compound, system, theory, remark, "E_B(Zr 3d5/2) (E_vac = 0, calibrated to one experimental line) [eV]"
hydroxyl-covered monoclinic ZrO2(001) with a bridging OH density of 7.5 × 10¹⁴ cm⁻², surface Zr atom (bonded to 7 O; 1.5 Å below the surface's top heavy atom; one of 4 alike), HSE06 ΔSCF on r2SCAN+rVV10 geometries, "its lab check passed, but had no case like this; its calibration, in a metal, may not carry over; less sure for a transition metal in a compound", 186.81